Crystal & Space group & Case & Method & Remark & ω_max(Γ) [1/cm] \\
\hline
In3N2Sb & I-4m2 & - & MACE-MPA-0 (machine-learned potential) & without LO-TO splitting & 418 \\
ordered In0.5Al0.5Sb & I-42d, no. 122 & biaxially strained by +3% in the (001) plane & PBE+D4 & without LO-TO splitting & 296 \\
WHf3O8 & P2/m, no. 10 & - & PET-OMat-S (machine-learned potential) & without LO-TO splitting & 765 \\
gamma′-Co4N & - & - & PET-OMat-S (machine-learned potential) & without LO-TO splitting & 626 \\